## Au2FeCoF12 (gold iron cobalt fluoride) [P-1, #2]
rev-vdW-DF2 results
net magnetization: 0.54 μB/atom

## Ni2AuCu intermetallic [I-4m2, #119], neutral Au on the Ni site (site 1 of 2), vs. pure elements, 32 atoms/cell
r²SCAN+rVV10 results
remark: doubtful: it includes the strain energy of another functional's geometry
E_f: 0.07 eV

## ordered BeSnP0.5As1.5 [C2, #5]
HSE06 hybrid DFT results
lattice parameter along the a axis: 12.45 Å
b lattice parameter: 5.549 Å
c lattice constant: 5.548 Å
β (conventional cell): 116.3 deg

## Mo3Cr [Pm-3n], Mn substituting for Cr, 1 in 8
r2SCAN meta-GGA results
remark: doubtful
lattice parameter along the a axis: 4.913 Å
⟨d⟩ from the doped site to its 12 NNs: 2.755 Å
per-atom volume change ΔV/V0: 0.353 %

## Mg7In2Ga intermetallic [P3m1, #156]
HSE06 hybrid DFT results
N(E) within ~0.4 eV of EF: 0.320 states/eV per atom

## InVSe2 (indium vanadium selenide) [P-6m2, #187], (11-20) surface plane, 8.2 Å thick
DFT (PBEsol) results
surface energy: 0.96 J m⁻²

## LiNbO2 [P63/mmc], Fe substituting for Nb, 1 in 8
r2SCAN meta-GGA results
substitution energy: 3.26 eV

## MnFeAu4Pd3 intermetallic [Cm, #8]
BLYP results
N(E) within ~0.4 eV of EF: 0.582 states/eV per atom
spin polarisation near the Fermi level: -51.00 %
maximum site-projected spin moment: 3.923 Bohr magnetons

## Ruddlesden-Popper ZrBa2O4 [I4/mmm, #139]
HISS results
computed width of the largest electronic gap close to EF: 5.388 eV
computed occupied-unoccupied gap: 5.388 eV

## LaCo2Zn5 intermetallic [Immm, #71], neutral La vacancy, vs. pure elements, 32 atoms/cell
DFT (PBEsol) results
E_f: 4.45 eV

## ordered InSbSe0.75S0.25 [Cm, #8]
r²SCAN+D3(BJ) results
enthalpy of formation: -0.43 eV/atom

## PtCuZn3 intermetallic [C2/c, #15], (0 0 1) surface plane, 6.5 Å thick
r²SCAN+SOC results
N(E) within ~0.2 eV of EF: 0.314 states/eV per atom